First-principles data

compound, space group, case, functional, remark, result
CaO₃, -, "(010) slab, around 9 angstroms thick, outermost oxygen swapped out for selenium", DFT-PBEsol, -, average nearest-neighbor distance 1.754 Å; thickness between the outermost atoms 9.284 Å; substituent–host NN distance in the slab 1.959 Å
tetragonal NiMgN, No. 131, "substitutional Mn impurity at the Mg site (MnMg), substitution level 1/8", OFR2, doubtful: it includes the strain energy of another functional's geometry, ΔE_sub 0.9 eV
monoclinic SnNbTaO₆, No. 5, -, MACE-MPA-0 (machine-learned potential), -, E_form -2.6 eV per atom
monoclinic LaSeO₃F, No. 11, -, DFT-r2SCAN, -, E_form -2.5 eV per atom
VMn3Te8, -, "Cr substituting for Mn in a sheet, 1 in 9", optB88-vdW, doubtful: it includes the strain energy of another functional's geometry, ΔE_sub 0.0 eV
Nb6Mo5Ru, Immm, -, HISS, -, DOS within ~0.4 eV of E_F 0.491 states/eV per atom
tetragonal SnScTe(100) slab, No. 129, 10.1 Å thick, PET-MAD-S 1.6 (machine-learned potential), -, surface energy σ 0.8 J/m2
monoclinic In₂Sb₄Se₄Te₅, No. 8, -, rVV10, -, atomic volume 31 Å^3/atom
tetragonal In₇Ir₂Ca, No. 139, -, DFT-HSE06, doubtful: it includes the strain energy of another functional's geometry, E_form -0.3 eV per atom
hexagonal Sn₃Rh₂RuMg₃, No. 189, "neutral Mg-site vacancy (VMg), 27-site supercell, all Δμ = 0 relative to the elemental phases", DFT-r2SCAN, -, formation energy 1.9 eV
rhombohedral CaLi₄Sb₂(101̄1) slab, No. 166, 7.9 Å thick, r²SCAN+rVV10, doubtful: it includes the strain energy of another functional's geometry, surface energy σ 0.7 J/m2
ZrS2I2, C2/m, "sheet, 4 layers", r²SCAN+D3(BJ)-ATM, -, electron affinity 4.6 eV
AuCd-type PtNb, -, -, DFT-HSE06, -, DOS within ~0.2 eV of E_F 0.647 states/eV per atom; Fermi velocity averaged over the Fermi surface 5.289 10⁵ m/s
monoclinic ordered In₀.₈Al₀.₂P₀.₄Sb₀.₆(100) slab, No. 5, 9.7 Å thick, DFT-HSE06, -, electron affinity 3.2 eV
tetragonal Cr₅Mo₄(110) slab, No. 139, 18.9 Å thick, HSEsol, doubtful: it includes the strain energy of another functional's geometry, surface energy σ 3.4 J/m2
Zr6AlO, R-3, -, DFT-PBEsol, -, lowest zone-center optical phonon frequency (negative if imaginary) 76.29 cm^-1
trigonal BeSrAsH(112̄0) slab, No. 156, 9.9 Å thick, SevenNet-0 (machine-learned potential), -, surface energy σ 0.5 J/m2
TaW2S5Se, Cm, -, DFT (LDA), -, E_form -1.0 eV per atom
trigonal Nb₂ZrSi₂C₅, No. 156, "substitutional B impurity at the Si site (BSi) (site 2 of 2), substitution level 1/8", DFT-PBEsol, -, DOS within ~0.4 eV of E_F 0.277 states/eV per atom
triclinic ordered Ga₂Ge₀.₅Si₀.₅O₅, No. 2, "neutral Ga-site vacancy (VGa) (site 1 of 2), 32-atom supercell", DFT-HSE06, -, total spin magnetic moment of the cell 3 μB; highest spin magnetic moment among all atomic sites 0.718 μB
Y3AsS2, Immm, "neutral S interstitial, 30-atom cell, from the pure elements", DFT-PBEsol, -, formation energy 1.5 eV
Hf2Ta2CN3, P-3m1, "Nb substituting for Ta, 1 in 8", DFT-PBEsol, -, DOS within ~0.4 eV of E_F 0.309 states/eV per atom
tetragonal SnNbTiHf(110) slab, No. 99, 7.4 Å thick, DFT-PBEsol, -, surface energy σ 1.7 J/m2
orthorhombic CoMoNbTi(100) slab, No. 44, 6.4 Å thick, DFT-r2SCAN, doubtful: it includes the strain energy of another functional's geometry, surface energy σ 2.5 J/m2